bare W(100), one impact of a neutral 15 eV He atom, incident along the normal, on a line that passes 1.16 Å from W at the top and 1.63 Å from W at the top, slab at 0 K by r²SCAN molecular dynamics (remark: not checked against measurements; one trajectory, not a mean) → number of the slab's bonds left broken (between the atoms that remain, after relaxing) 0.00
clean Pt(111), one impact of a neutral 6.8 eV Xe atom, angle to normal: 45°, impact parameters: 1.17 Å and 1.94 Å (two top-layer Pt atoms), slab temperature: 0 K by r²SCAN molecular dynamics (remark: not checked against measurements; one trajectory, not a mean) → N$_{broken}$ (slab bonds, final) 0.00
graphite(0001) surface, one impact of a neutral 5 eV Ar atom, angle to normal: 60°, impact parameters: 1.74 Å and 1.03 Å (two top-layer C atoms), slab temperature: 0 K by RPBE molecular dynamics (remark: not checked against measurements; the slab relaxed to another structure in this functional; one trajectory, not a mean) → N$_{broken}$ (slab bonds, final) 0.00
clean Si(100) surface with the p(2×2) buckled-dimer reconstruction, one impact of a neutral 25 eV H atom, normally incident on a substrate at 0 K, aimed 0.1 Å off the outermost silicon atom, along a line 0.10 Å from top-layer silicon and 1.82 Å from silicon 1.4 Å beneath the top by r²SCAN molecular dynamics (remark: not checked against measurements; the pseudopotentials make the closest collision's repulsion too low; one trajectory, not a mean) → number of the slab's bonds left broken (between the atoms that remain, after relaxing) 0.00